Cu7La3Si4 in C2/m, No. 12 by r²SCAN → occupation n_5d per La atom 2.5, La 5d-band center vs. E_F (occupied states) -2.77 eV, occupation n_4f per La atom 0.2, La 4f-band center vs. E_F (occupied states) -2.03 eV, occupation n_3d per Cu atom 9.7, Cu 3d-band center vs. E_F (occupied states) -3.23 eV
CoZn4 in I4/mmm, No. 139 by r²SCAN → lightness (L*) 82, redness (a*) 1, CIELAB b* -2, chroma C* 2
AlGeTm in Cmcm, No. 63 by r²SCAN → Drude plasma frequency 4.30 eV, v_F,rms 7.42 ×10⁵ m/s, resistivity–mean free path product (ρλ) 20.8 ×10⁻¹⁶ Ω m², lowest free-carrier plasma energy 3.54 eV, ω_p,max 4.93 eV, best-axis ρλ 15.0 ×10⁻¹⁶ Ω m²
Pt3Sr3Zn in Cmcm, No. 63 by r²SCAN → EFG V_zz (Zn) 9.46 ×10²¹ V/m², zinc electric field gradient (EFG) asymmetry parameter 0.66, size of the Zn NMR quadrupolar coupling C_Q 27.9 MHz, highest-frequency Zn NQR line 7.80 MHz
Br3LiMg in C2/m, No. 12 by r2SCAN+rVV10 → splitting of the top two valence bands 0.00 eV
Ge4Ni3TiY2 in P-4m2, No. 115 by r²SCAN → yttrium 4d density of states at the Fermi energy per eV per yttrium atom 0.35, titanium 3d density of states at the Fermi energy per eV per titanium atom 1.13, nickel 3d density of states at the Fermi energy per eV per nickel atom 0.44, germanium 4s density of states at the Fermi energy per eV per germanium atom 0.019, germanium 4p density of states at the Fermi energy per eV per germanium atom 0.21
K2AcNpO6 in P21/c by r²SCAN → hole effective mass at 6° from [10−1] 1.5 mₑ, effective mass of holes at 26° to the bc-plane normal 1.6 mₑ, hole effective mass along b 1.9 mₑ
AsCTa3 in Cmcm, No. 63 by r²SCAN → EFG V_zz (C) -1.21 ×10²¹ V/m², carbon electric field gradient (EFG) asymmetry parameter 0.03, EFG V_zz (As) -6.01 ×10²¹ V/m², arsenic electric field gradient (EFG) asymmetry parameter 0.51, size of the As NMR quadrupolar coupling C_Q 45.2 MHz, highest-frequency As NQR line 23.6 MHz
CaCoPdSi2 in I-4m2 by r²SCAN (remark: metallic, and in good metals electrons carry most of the heat) → bulk-to-shear modulus ratio 1.64, longitudinal wave velocity 6.11 km s⁻¹, sound velocity v_T (shear mode) 3.54 km s⁻¹, average elastic wave velocity v_m 3.93 km s⁻¹, T_Debye 462 K, minimum lattice contribution to the thermal conductivity 1.1 W m⁻¹ K⁻¹
BaSn2 in P-3m1 by r²SCAN → average volume of barium atoms by Bader partitioning 30.5 Å³, average volume of tin atoms by Bader partitioning 38.7 Å³
CuLa2O6Zn in R-3, No. 148 by r²SCAN → EFG V_zz (La) 6.52 ×10²¹ V/m², lanthanum electric field gradient (EFG) asymmetry parameter 0.00, size of the La NMR quadrupolar coupling C_Q 32.5 MHz, highest-frequency La NQR line 6.95 MHz, EFG V_zz (Cu) -0.22 ×10²¹ V/m², copper electric field gradient (EFG) asymmetry parameter 0.00
Ba2Br2O in Ibam, No. 72 by r2SCAN+rVV10 → size of the O NMR quadrupolar coupling C_Q 0.533 MHz, highest-frequency O NQR line 0.158 MHz, EFG V_zz (Br) 3.87 ×10²¹ V/m², bromine electric field gradient (EFG) asymmetry parameter 0.01, size of the Br NMR quadrupolar coupling C_Q 28.9 MHz, highest-frequency Br NQR line 14.4 MHz
CoRh2Te6 in C2/m, No. 12 by r2SCAN+rVV10 → cobalt 3d density of states at the Fermi energy per eV per cobalt atom 0.53, rhodium 4d density of states at the Fermi energy per eV per rhodium atom 0.37, tellurium 5s density of states at the Fermi energy per eV per tellurium atom 0.015, tellurium 5p density of states at the Fermi energy per eV per tellurium atom 0.52
MgRh2Zn in Fm-3m by r²SCAN → bulk modulus B 160 GPa
CeSb3Se8Tl3 in R-3m, No. 166 by r2SCAN+rVV10 → average volume of thallium atoms by Bader partitioning 30.8 Å³, average volume of cerium atoms by Bader partitioning 19.7 Å³, average volume of antimony atoms by Bader partitioning 22.3 Å³, average volume of selenium atoms by Bader partitioning 33.0 Å³
CsK2CoO2 in I4/mmm by r²SCAN → formation energy from the elements -1.22 eV atom⁻¹